According to HSE06, regular Si-Si bond near the Si4O5N2/Si(001) interface (interface 2, depth 0.1 Å into a-Si4O5N2, CN(N) = 1, CN(Si) = 3) (remark: one site in one model) has a shortest distance across the site, Si-Si (charge state 0) of 2.27 Å.